Simulation summary

compound & space group & functional & cell volume per atom [Å³/atom] \\
\hline
Nd3ZrSb5 & P63/mcm & r2SCAN & 27.8 \\
RbNb(PO$_{4}$)$_{2}$ & No. 148 & r2SCAN & 15.5 \\